With DFT (PBEsol), we obtain for Cr3MoFe2 (Amm2) (remark: doubtful: the cell and its end members may not have kept one structure) an enthalpy of mixing ΔH_mix from the Fmmm end members Cr2Fe and Mo2Fe of 19.00 meV per atom.